{"compound": "p(2×2)-O/Ir(111) (0.25 ML, fcc hollow)", "system": "surface Ir atom (bonded to 9 Ir, and to P of the adsorbate; 1.0 Å below the adsorbate-free surface's top heavy atom) beside intact adsorbed PCl3, areal coverage of 0.98 per square nanometer", "method": "r²SCAN on r²SCAN+rVV10 geometries", "remark": "at best metastable, as a reacted form is lower", "net Bader charge of the iridium atom in the ground state [e]": -0.15, "Bader charge on Ir in the core-hole state, including the charge of the hole [e]": -0.29}